formula	space group	theory	energy separation to the next valence band of the same spin [eV]
Mn<sub>3</sub>S<sub>4</sub>	P-1, No. 2	r²SCAN	0.21
KGdSiSe<sub>4</sub>	P2<sub>1</sub>, No. 4	r²SCAN+rVV10	0.04
Li<sub>2</sub>LaPuSe<sub>4</sub>	P2/m, No. 10	r²SCAN+rVV10	0.00
Ca<sub>6</sub>RuO<sub>8</sub>	Fm-3m, No. 225	r²SCAN	0.59